Computed values

| formula | symmetry | functional | ΔH<sub>f</sub> [eV per atom] |
|---|---|---|---|
| FeMnLa<sub>3</sub>S<sub>7</sub> | P6<sub>3</sub> | r2SCAN meta-GGA | -1.89 |